Calculated properties

With transition-state theory on ωB97M-V//r2SCAN+rVV10, we obtain for tricarbonyl(trimethylenemethane)ruthenium adsorbed on model SiOCH: methylated a-SiO$_2$, 2.8 Si-CH$_3$ nm⁻², 1.4 OH nm⁻² (10 Pa gas pressure, 1.45 nm² cell) (remark: not checked against measurements; one patch of a glass that a learned potential made; the slab may have a lower form) a base-10 logarithm of the equilibrium fractional coverage of the intact adsorbate at 250 °C, without reactions of -8.2.

Calculations on the Be + F system (two neutral atoms in free space) (lowest potential curve found, separated-atom asymptote set to zero) with scalar-relativistic MP2 (remark: not checked against measurements) yield a V(r = 0.25 Å) of 568.6 eV, a V(r = 0.3 Å) of 381.7 eV, a V(r = 0.35 Å) of 270.7 eV, a V(r = 0.4 Å) of 201.7 eV, a V(r = 0.45 Å) of 156.8 eV and a V(r = 0.5 Å) of 122.4 eV.

With rev-vdW-DF2, we obtain for an individual copper atom on otherwise adsorbate-free W$_2$N(001) with a tetragonal β-Mo$_2$N-type lattice (remark: the same calculation in r2SCAN+rVV10 missed its lab check on metal adatoms; the surface is metastable, as it has a lower form) an E$_{ads}$ (vs. isolated atom, negative = bound) of -3.522 eV.

With TASK on r2SCAN geometries, we obtain for Te-doped 3C-SiC (F-43m) with 6.25% of the Si sites substituted (3.0×10²¹ cm⁻³) (periodically doped with neutral impurities, r2SCAN cell parameters from before doping, excluding SOC) (remark: the same calculation in HSE06 missed its lab check) an optical effective mass of the undoped host in the rigid-band approximation at the same electron concentration of 0.434 m_e and a rigid-band unscreened plasma energy of the pristine host at equal electron density of 4.39 eV.